DFT results

- alpha-quartz SiO2 (space group P3221), S on O's site next to interstitial Li, net spin 1 μB at charge 0 and 0 μB at charge -1: HISS (remark: one charge is never the lowest (negative U); such values missed their lab check) emission bandwidth at 0 K for hole capture by a center of charge -1 0.66 eV
- 4H-carborundum, Sc incorporated on the Si sublattice neighboring the H interstitial, on the quasi-cubic site of Si, net spin 1 μB at charge -1 and 0 μB at charge -2, in a metastable form at charge -1: HISS (remark: one charge is never the lowest (negative U); such values missed their lab check) full width at half maximum of the emission band at 0 K for electron capture at charge -1 0.70 eV, emission bandwidth at 0 K for hole capture by a center of charge -2 0.33 eV
- c-elemental silicon, C interstitial neighboring the N interstitial, net spin 1 μB at charge 0 and 0 μB at charge -1: DD-r2SCAN (remark: such values missed their lab check) full width at half maximum of the emission band at 0 K for electron capture at charge 0 0.13 eV, emission bandwidth at 0 K for hole capture by a center of charge -1 0.13 eV
- monoclinic hafnium(IV) oxide, Ni interstitial, net spin 1 μB at charge +3 and 0 μB at charge +2: HISS (remark: such values missed their lab check) full width at half maximum of the emission band at 0 K for electron capture at charge +3 0.52 eV
- wurtzite AlN (space group P63mc), Sc on Al's site next to interstitial H, net spin 0 μB at charge +1 and 1 μB at charge 0, in a metastable form at charge 0: HSE06 (remark: one charge is never the lowest (negative U); such values missed their lab check) emission bandwidth at 0 K for hole capture by a center of charge 0 0.63 eV
- monoclinic zirconium(IV) oxide, Se incorporated on the O sublattice, on the O site with 3 Zr neighbours at a mean 2.09 Å, net spin 0 μB at charge 0 and 1 μB at charge -1: HISS (remark: the host also self-traps holes; such values missed their lab check) emission bandwidth at 0 K for hole capture by a center of charge -1 0.54 eV
- α-Al2O3 (space group R-3c), Si on Al's site next to interstitial H, net spin 1 μB at charge +1 and 0 μB at charge 0, in a metastable form at charge +1: DD-r2SCAN (remark: one charge is never the lowest (negative U); such values missed their lab check) full width at half maximum of the emission band at 0 K for electron capture at charge +1 1.08 eV, emission bandwidth at 0 K for hole capture by a center of charge 0 0.91 eV
- alpha-gallium mononitride, Be incorporated on the Ga sublattice neighboring Mg incorporated on the Ga sublattice, net spin 1 μB at charge +1 and 0 μB at charge 0: HISS (remark: one charge is never the lowest (negative U); the spin is unsure; such values missed their lab check) full width at half maximum of the emission band at 0 K for electron capture at charge +1 0.60 eV